[DFT-r2SCAN] CaScCuSe3 in Cmcm, zinc substituting for copper (Zn(Cu)), 1 in 6: lattice constant a = 3.894 Å, lattice constant b = 13.10 Å, lattice constant c = 10.23 Å, mean distance from the doped site to its 4 nearest neighbours = 2.414 Å, change in volume per atom = 0.800 %
[DFT-r2SCAN] CaCu2As2 in P-3m1: lattice constant a = 3.966 Å, lattice constant c = 7.013 Å, density = 5.511 g/cm³, mean distance to the nearest neighbour = 2.512 Å, shortest distance between two atoms = 2.396 Å
[DFT-PBEsol] Ba2RuIrGa6 in Fm-3m, aluminum substituting for gallium (Al(Ga)), 1 in 24: lattice constant a = 9.608 Å, mean distance from the doped site to its 2 nearest neighbours = 2.397 Å, change in volume per atom = -0.023 %
[r2SCAN+rVV10] Tl4ZrS4 in C2/m, calcium substituting for thallium (Ca(Tl)) (4-fold site), 1 in 12: lattice constant a = 14.07 Å, lattice constant b = 3.823 Å, lattice constant c = 10.38 Å, mean distance from the doped site to its 4 nearest neighbours = 2.761 Å, change in volume per atom = -1.545 %
[DFT-r2SCAN] In3Ga3As5Sb in Pmm2: lattice constant a = 4.212 Å, lattice constant b = 12.62 Å, lattice constant c = 5.986 Å
[DFT-r2SCAN] SrSnO3 in Cmcm, lead substituting for tin (Pb(Sn)), 1 in 6: lattice constant a = 3.210 Å, lattice constant b = 10.81 Å, lattice constant c = 7.745 Å, mean distance from the doped site to its 6 nearest neighbours = 2.191 Å, change in volume per atom = 1.551 %
[DFT-HSE06] AlN in R3m, phosphorus substituting for nitrogen (P(N)) (site 2 of 5), 1 in 35: lattice constant a = 3.113 Å, lattice constant c = 37.88 Å, mean distance from the doped site to its 4 nearest neighbours = 2.196 Å, change in volume per atom = 1.978 %
[DFT-r2SCAN] Sc2LiGa2 in P4/mbm: lattice constant a = 6.855 Å, lattice constant c = 4.092 Å, density = 4.081 g/cm³, mean distance to the nearest neighbour = 2.708 Å, mean distance from Ga to its 9 nearest neighbours = 2.804 Å
[DFT-PBEsol] RbCoCl3 in P6_3/mmc, copper substituting for cobalt (Cu(Co)), 1 in 6: lattice constant a = 6.924 Å, lattice constant c = 5.754 Å, mean distance from the doped site to its 6 nearest neighbours = 2.426 Å, change in volume per atom = 0.192 %
[DFT-r2SCAN] InAl3B2As6 in P1: lattice constant a = 3.858 Å, lattice constant b = 6.690 Å, lattice constant c = 10.38 Å
[DFT-r2SCAN] HfPd6Al in P4/mmm, zirconium substituting for hafnium (Zr(Hf)), 1 in 4: lattice constant a = 3.948 Å, lattice constant c = 7.795 Å, mean distance from the doped site to its 12 nearest neighbours = 2.810 Å, change in volume per atom = 0.169 %
[DFT-PBEsol] SrPd2Bi2 in P-1, germanium substituting for bismuth (Ge(Bi)) (5-fold site), 1 in 12: lattice constant a = 4.770 Å, lattice constant b = 4.822 Å, lattice constant c = 10.63 Å, mean distance from the doped site to its 5 nearest neighbours = 2.466 Å, change in volume per atom = -1.744 %
[DFT-r2SCAN] MgHgSi2P4 in I-4, silver substituting for magnesium (Ag(Mg)), 1 in 8: lattice constant a = 5.676 Å, lattice constant c = 10.40 Å, mean distance from the doped site to its 4 nearest neighbours = 2.486 Å, change in volume per atom = -0.224 %
[DFT-r2SCAN] HgZnO2 in R-3m: lattice constant a = 3.207 Å, lattice constant c = 18.12 Å, density = 9.195 g/cm³, mean distance to the nearest neighbour = 2.019 Å, shortest distance between two atoms = 1.985 Å
[DFT-r2SCAN] YMnAlS4 in Imma (remark: not the ground state): lattice constant a = 7.485 Å, lattice constant b = 7.562 Å, lattice constant c = 10.57 Å
[DFT-r2SCAN] Tl2Au4S3 in Pmmn, nickel substituting for gold (Ni(Au)) (site 2 of 2), 1 in 16: lattice constant a = 7.570 Å, lattice constant b = 12.15 Å, lattice constant c = 4.750 Å, mean distance from the doped site to its 2 nearest neighbours = 2.180 Å, change in volume per atom = -1.476 %